First-principles data

Q: What does mTASK give for K4Na2SbBi (P-6m2)?
A: The effective mass of electrons is 0.30 m_0.

Task: estimate the PET-OMat-S (machine-learned potential) result for La2Cu2AlGa5 (Amm2).
Answer: ΔEf -0.53 eV atom⁻¹

Task: estimate the PET-OMAD-S (machine-learned potential) result for Ba2TcSe4 (I4/mmm) (biaxially strained by -1.2% in the (100) plane).
Answer: cell volume per atom 26.8 Å³/atom

Task: estimate the PET-OMAD-S (machine-learned potential) result for SnGe4S3Te2 (R3m) (+2.4% biaxial strain in the (0001) plane, other dimensions held).
Answer: ΔE vs. the undeformed cell 9.161 meV atom⁻¹ and mean biaxial stress (tension positive) 2.552 GPa

Q: What does r²SCAN give for Nb2FeIr3 (Cmmm)?
A: The magnetization M is 0.21 μB per atom.

Q: What does GGA-PBEsol give for Ti4CrMoNi2 (P4/mmm)?
A: The bulk modulus K is 177 GPa.

Task: estimate the r²SCAN result for Os4Rh5 (I4/mmm) (constrained to the Os4Pt5 lattice).
Answer: D(E) averaged from about 0.2 eV below to about 0.2 eV above EF 0.850 states/eV per atom, Voigt–Reuss–Hill shear modulus 160.9 GPa, VRH-averaged elastic modulus E 393.7 GPa, elastic stiffness c11 444.7 GPa, elastic stiffness c12 103.3 GPa and elastic stiffness c13 154.5 GPa

Task: estimate the GGA-PBEsol result for PuAl3 (Pm-3m) (biaxially strained by +1.5% in the (001) plane) (remark: doubtful: the result may have an error that comes from the set-up or the analysis).
Answer: maximum local spin moment 4.856 μB

Task: estimate the HSE result for CsBrF2 (R-3m).
Answer: computed min. direct gap 4.858 eV

Task: estimate the GGA-PBEsol result for ScPt2Au (P4/mmm).
Answer: D(E) averaged from about 0.2 eV below to about 0.2 eV above EF 0.099 states/eV per atom

Q: What does r²SCAN give for VNi6Si (P4/mmm)?
A: The cell volume per atom is 10.7 Å³/atom.

Task: estimate the M06-2X result for InYAl2N4 (P3m1) ((0001) plane strained biaxially by +3%, remaining dimensions unchanged).
Answer: computed min. direct gap 4.892 eV

Task: estimate the rev-vdW-DF2 result for AgGaSTe (P3m1).
Answer: D(E) averaged from about 0.2 eV below to about 0.2 eV above EF 0.593 states/eV per atom

Q: What does PET-OMat-S (machine-learned potential) give for ZrTiZnGa (I-4m2)?
A: The lowest ω_opt(Γ) (< 0 if imaginary) is 145.1 1/cm.

Q: What does SevenNet-0 (machine-learned potential) give for CdSbSe2I (C2/m) (remark: without LO-TO splitting)?
A: The highest Γ-point phonon frequency is 198 1/cm.

Task: estimate the EAM (force field) result for Fe3Co3Pt2 (Fmmm) (-0.75% biaxial strain in the (010) plane).
Answer: ΔE vs. the undeformed cell 0.380 meV atom⁻¹ and mean biaxial stress (tension positive) -0.740 GPa

Q: What does rev-vdW-DF2 give for InGa7Se5S3 (P3m1)?
A: The cell volume per atom is 24.3 Å³/atom.

Task: estimate the revTPSS result for ScY6GaN8 (P3m1).
Answer: computed min. direct gap 1.120 eV

Task: estimate the vdW-DF-C09 result for ordered MgS0.125Se0.875 (P3m1).
Answer: orientationally averaged effective hole mass (harmonic average) 0.722 m_0

Task: estimate the r2SCAN+D3(BJ) result for C26H26F2N2S3 (P-1).
Answer: computed E_gap 1.14 eV

Task: estimate the GGA-PBEsol result for Sc3IrRhSn (I4/mmm).
Answer: computed E_gap 0.00 eV

Q: What does PET-OMAD-S (machine-learned potential) give for HgS (P3121) (remark: doubtful: it includes the strain energy of another functional's geometry)?
A: The ΔEf is -0.07 eV atom⁻¹.
When it is measured, the formation enthalpy is -58.2 kJ/mol (α (cinnabar), 298 K).

Task: estimate the HSE result for Mn6CAs2 (P-31m) (at a pressure of 10 GPa) (remark: doubtful).
Answer: cell volume per atom 14.6 Å³/atom

Task: estimate the r²SCAN result for InTlF6 (R-3).
Answer: ΔEf -2.39 eV atom⁻¹